Within r2SCAN+rVV10, PtAl2Br8 (space group C2/m) is found to have an energy above hull of 33 meV/atom, a cohesive energy of 3.27 eV/atom, a density of 4.28 g/cm³ and a formation energy with spin-orbit coupling of -0.942 eV/atom. Within DFT-r2SCAN, thulium rhodium boride (TmRh3B2) (space group P6/mmm) is found to have an electrons per atom (filled shells, Tm 5d) of 2.0, a band centre from the Fermi level (filled shells, Tm 5d) of -3.01 eV, an electrons per atom (filled shells, Rh 4d) of 8.2, a band centre from the Fermi level (filled shells, Rh 4d) of -3.37 eV, an electrons per atom (filled shells, B 2p) of 2.4 and a band centre from the Fermi level (filled shells, B 2p) of -4.43 eV.